Calculated properties

| Formula | Symmetry | System | Functional | Remark | Result |
|---|---|---|---|---|---|
| orthorhombic manganese cobalt aluminum boride MnCoAlB₂ | Amm2, #38 | (010)-oriented surface, thickness t = 5.8 Å | PBEsol | - | mean distance to the nearest neighbour 1.966 Å; distance between the film's outermost nuclei 4.357 Å; shortest distance between two atoms 1.741 Å |
| rhombohedral gadolinium copper oxide GdCuO₂ | R3̄m, #166 | - | HISS | - | magnetic moment 1.8 μB/atom |
| orthorhombic nickel hafnium arsenide NiHfAs₂ | Pnma, #62 | - | HSE06 | - | density of states within about 0.4 eV of the Fermi level 0.344 states/eV per atom |
| Mg3SnSe4 | I-42m | Cu substituting for Sn, 1 in 5 | PBEsol | - | substitution energy 0.0 eV |
| monoclinic intermetallic ScRh₄ | C2/m, #12 | La substituting for Sc (LaSc), 1 in every 6 substituted | r2SCAN+SOC | - | density of states within about 0.4 eV of the Fermi level 1.035 states/eV per atom |
| hexagonal vanadium iron silicide V₂Fe₃Si | P6₃/mmc, #194 | (101̄0)-oriented surface, thickness t = 4.0 Å | r2SCAN | doubtful | calculated band gap 0.0 eV |
| AgCuZnGeTe4 | I-4 | Ga substituting for Zn, 1 in 5 | r2SCAN | - | lattice constant a 6.155 Å; lattice constant c 12.28 Å; mean distance from the doped site to its 4 nearest neighbours 2.687 Å; change in volume per atom 0.715 % |
| tetragonal intermetallic ZrPt₆Ag | P4/mmm, #123 | - | WC | doubtful: it includes the strain energy of another functional's geometry | formation energy -0.6 eV/atom |
| tetragonal strontium chromium tantalum oxide Sr₂CrTaO₆ | I4/m, #87 | - | HSE06 | not the ground state | calculated widest gap near the Fermi level 3.744 eV; calculated gap between filled and empty levels 3.744 eV; largest spin moment on one atom 2.562 μB |
| rhombohedral bismuth arsenide BiAs₃ | R3̄m, #166 | (0001)-oriented surface, thickness t = 3.7 Å | WC | - | calculated band gap 0.7 eV |
| rhombohedral potassium lanthanum tantalum oxide KLa₂TaO₆ | R3, #146 | Ti substituting for Ta (TiTa), 1 in every 4 substituted | DD-r2SCANH | - | calculated widest gap near the Fermi level 3.713 eV; calculated gap between filled and empty levels 1.897 eV; net spin moment of the cell 1 μB; largest spin moment on one atom 0.312 μB |
| monoclinic barium strontium tungsten oxide Ba₂SrWO₆ | C2/m, #12 | (010)-oriented surface, thickness t = 9.0 Å | HSE06 | - | electron affinity 2.4 eV |
| Rh7Co2 | P-31m | (10-10) surface, 7.9 Å film | optB86b-vdW | not the ground state | calculated band gap 0.0 eV |
| monoclinic ordered K₀.₅Na₀.₅TlO | Cm, #8 | Zn substituting for Tl (ZnTl) (site 1 of 2), 1 in every 12 substituted | r2SCAN | doubtful | net spin moment of the cell 0.266 μB; largest spin moment on one atom 0.010 μB |
| orthorhombic Y₃AsP₂O₁₂ | C222, #21 | - | HSE06 | - | calculated band gap 6.0 eV |
| tetragonal ordered TiPdAuIn₀.₅Al₀.₅ | P4̄m2, #115 | neutral antisite Au on the In sublattice (AuIn), periodic cell with 32 atoms | r2SCAN | - | mean outward shift of the defect site's first shell of neighbours -0.016 Å; largest shift of a host atom 0.089 Å |
| intermetallic IrRhNi₂Al₄ | - | film, in (112̄0) orientation,, slab thickness ca. 8 Å, Miller indices {110} in the underlying cubic lattice, Co substitution at the outermost Al positions | PBEsol | - | density of states within about 0.2 eV of the Fermi level 1.212 states/eV per atom; spin polarisation near the Fermi level -64.54 %; largest spin moment on one atom 1.796 μB |
| La3Pt4Ge2 | C2/m | - | MACE-MPA-0 (machine-learned potential) | - | volume 23 Å³/atom |
| rhombohedral intermetallic YSc₃Ni₄ | R3̄m, #166 | (101̄0)-oriented surface, thickness t = 6.4 Å | PBEsol | - | surface energy 1.6 J/m2 |
| orthorhombic Li₃PSe₄ | Pmn2₁, #31 | - | PBEsol | - | formation energy -0.8 eV/atom |
| SiSn | P-3m1 | (10-10) surface, 7.3 Å film, hydrogen-capped | PBEsol | - | electron affinity 3.7 eV |
| tetragonal tantalum nitride TaN | I4₁md, #109 | (110)-oriented surface, thickness t = 5.1 Å | HISS+SOC | doubtful: it includes the strain energy of another functional's geometry | surface energy 3.5 J/m2 |
| Si3C2Ge | Cm | (010) surface, 7.8 Å film | PET-MAD-S 1.6 (machine-learned potential) | - | surface energy 1.5 J/m2 |
| monoclinic ordered LaAl₀.₇₅Ga₀.₂₅ | C2/m, #12 | - | LDA | doubtful: it includes the strain energy of another functional's geometry | energy of mixing from LaAl and LaGa in the Cmcm structure 9.784 meV/atom |